Simulation summary

Q: What does r2SCAN give for Ti2PdSn (space group I4/mmm)?
A: The plasma frequency is 4.50 eV, the root-mean-square Fermi velocity is 4.34 ×10⁵ m/s, the product of electrical resistivity ρ and carrier mean free path λ is 12.9 ×10⁻¹⁶ Ω m², the lowest plasma frequency ωp is 2.80 eV, the maximum Drude plasma frequency is 5.14 eV and the ρλ along the most favorable axis is 10.7 ×10⁻¹⁶ Ω m².

Q: What does r2SCAN give for Zr3Rh2Au3 (space group P-62m)?
A: The plasma frequency is 3.49 eV, the root-mean-square Fermi velocity is 3.86 ×10⁵ m/s, the product of electrical resistivity ρ and carrier mean free path λ is 16.5 ×10⁻¹⁶ Ω m², the lowest plasma frequency ωp is 2.89 eV, the maximum Drude plasma frequency is 4.46 eV and the ρλ along the most favorable axis is 11.6 ×10⁻¹⁶ Ω m².

Q: What does r2SCAN give for La2Rh3IrGe4 (space group P-4m2, No. 115)?
A: The plasma frequency is 4.04 eV, the root-mean-square Fermi velocity is 4.48 ×10⁵ m/s, the product of electrical resistivity ρ and carrier mean free path λ is 14.4 ×10⁻¹⁶ Ω m², the lowest plasma frequency ωp is 2.41 eV, the maximum Drude plasma frequency is 4.64 eV and the ρλ along the most favorable axis is 11.1 ×10⁻¹⁶ Ω m².

Q: What does r2SCAN give for Y4GeSe3 (space group Cmmm, No. 65)?
A: The plasma frequency is 4.35 eV, the root-mean-square Fermi velocity is 7.24 ×10⁵ m/s, the product of electrical resistivity ρ and carrier mean free path λ is 19.5 ×10⁻¹⁶ Ω m², the lowest plasma frequency ωp is 4.26 eV, the maximum Drude plasma frequency is 4.40 eV and the ρλ along the most favorable axis is 19.4 ×10⁻¹⁶ Ω m².

Q: What does r2SCAN give for SrCa7Mg5 (space group Imm2)?
A: The plasma frequency is 3.01 eV, the root-mean-square Fermi velocity is 3.77 ×10⁵ m/s, the product of electrical resistivity ρ and carrier mean free path λ is 22.4 ×10⁻¹⁶ Ω m², the lowest plasma frequency ωp is 2.64 eV, the maximum Drude plasma frequency is 3.60 eV and the ρλ along the most favorable axis is 17.3 ×10⁻¹⁶ Ω m².

Q: What does r2SCAN give for MnNiRuGe (space group F-43m, No. 216)?
A: The plasma frequency is 4.64 eV, the root-mean-square Fermi velocity is 6.36 ×10⁵ m/s, the product of electrical resistivity ρ and carrier mean free path λ is 15.8 ×10⁻¹⁶ Ω m² and the spin polarization of the current is 100 %.

Q: What does r2SCAN give for NiPdAs (space group P4/nmm, No. 129)?
A: The plasma frequency is 4.67 eV, the root-mean-square Fermi velocity is 4.00 ×10⁵ m/s, the product of electrical resistivity ρ and carrier mean free path λ is 9.87 ×10⁻¹⁶ Ω m², the lowest plasma frequency ωp is 4.45 eV, the maximum Drude plasma frequency is 4.78 eV and the ρλ along the most favorable axis is 9.48 ×10⁻¹⁶ Ω m².

Q: What does r2SCAN give for RhCu2Zn5 (space group I4/mmm, No. 139)?
A: The plasma frequency is 6.42 eV, the root-mean-square Fermi velocity is 8.94 ×10⁵ m/s, the product of electrical resistivity ρ and carrier mean free path λ is 11.0 ×10⁻¹⁶ Ω m², the lowest plasma frequency ωp is 5.07 eV, the maximum Drude plasma frequency is 6.99 eV and the ρλ along the most favorable axis is 9.38 ×10⁻¹⁶ Ω m².

Task: estimate the r2SCAN result for YIrGa4 (space group Cmcm, No. 63).
Answer: plasma frequency 4.66 eV, root-mean-square Fermi velocity 7.41 ×10⁵ m/s, product of electrical resistivity ρ and carrier mean free path λ 17.8 ×10⁻¹⁶ Ω m², lowest plasma frequency ωp 3.43 eV, maximum Drude plasma frequency 5.82 eV and ρλ along the most favorable axis 11.2 ×10⁻¹⁶ Ω m²

Task: estimate the r2SCAN result for Y2Ru2Zn15 (space group R-3m).
Answer: plasma frequency 2.67 eV, root-mean-square Fermi velocity 4.15 ×10⁵ m/s, product of electrical resistivity ρ and carrier mean free path λ 31.7 ×10⁻¹⁶ Ω m², lowest plasma frequency ωp 2.40 eV, maximum Drude plasma frequency 3.15 eV and ρλ along the most favorable axis 24.2 ×10⁻¹⁶ Ω m²

Task: estimate the r²SCAN+rVV10 result for HfTaTe4 (space group C2/m, No. 12).
Answer: plasma frequency 3.60 eV, root-mean-square Fermi velocity 5.64 ×10⁵ m/s, product of electrical resistivity ρ and carrier mean free path λ 22.3 ×10⁻¹⁶ Ω m², lowest plasma frequency ωp 1.40 eV, maximum Drude plasma frequency 4.30 eV and ρλ along the most favorable axis 15.5 ×10⁻¹⁶ Ω m²

Task: estimate the r²SCAN+rVV10 result for Ba3AlO (space group Pm-3m, No. 221).
Answer: plasma frequency 2.81 eV, root-mean-square Fermi velocity 3.80 ×10⁵ m/s, product of electrical resistivity ρ and carrier mean free path λ 25.4 ×10⁻¹⁶ Ω m² and spin polarization of the current -52 %